DFT results

GaRhF$_6$ (space group R$\bar{3}$, rhombohedral) by r2SCAN+SOC => enthalpy of formation -2.33 eV/atom
ZrAgCd$_2$ (space group P4/mmm, tetragonal) by GGA-PBEsol => lowest optical-branch frequency at the BZ center (negative for an imaginary mode) 83.81 cm^-1, 300 K lattice-scattering resistivity in the basal plane 27.63 μΩ cm, phonon resistivity ρ$_{ph}$ parallel to c at T = 300 K 47.91 μΩ cm, electron-phonon coupling constant λ 0.554, electronic MFP λ$_e$ (T = 300 K) 3.351 nm